An As vacancy defect (Vac_As) in Al5As3S3 [Pmm2, no. 25] (1c position, (x, y, z) = (0.5, 0, 0.26)) was studied in r²SCAN with HSE06 band edges (remark: further charges may be stable), where its PL band width W(300 K) for electron capture by the +1 state equals 0.45 eV.

Within r²SCAN with HSE06 band edges, Ta replacing Ge (Ta_Ge) in zinc-blende GeSi [F-43m, no. 216] is found to have a PL band width W(300 K) for electron capture by the 0 state of 0.18 eV.

Br on Se's site in Rb4Th2(P2Se6)3 [P-1] (site 2i at 0.27 0.03 0.98) was studied in r²SCAN+rVV10 with HSE06 band edges, where its PL band width W(300 K) for hole capture by the 0 state equals 0.47 eV.

A Cl vacancy defect (Vac_Cl) in Ca3AsCl3 [Pm-3m, no. 221] was studied in r²SCAN+rVV10 with HSE06 band edges, where its PL band width W(300 K) for hole capture by the 0 state equals 0.46 eV.

N replacing O (N_O) in fergusonite TbTaO4 (8f site, fractional coordinates 0.24, 0.47, 0.21) was studied in r²SCAN with HSE06 band edges, where its PL band width W(300 K) for electron capture by the 0 state equals 0.67 eV.

A Ca vacancy defect (Vac_Ca) in tilasite (CaMg(AsO4)F) was studied in r²SCAN with HSE06 band edges, where its PL band width W(300 K) for electron capture by the -1 state equals 0.81 eV.

Within r²SCAN with HSE06 band edges, Er replacing Ge in orthorhombic Ge₂ON₂ [Cmc2₁, orthorhombic] (remark: further charges may be stable) is found to have a PL band width W(300 K) for electron capture by the 0 state of 0.58 eV.

Within DD-RSH-CAM, a P antisite on the In site (P_In) in InP is found to have a PL band width W(300 K) for hole capture by the +1 state of 0.32 eV.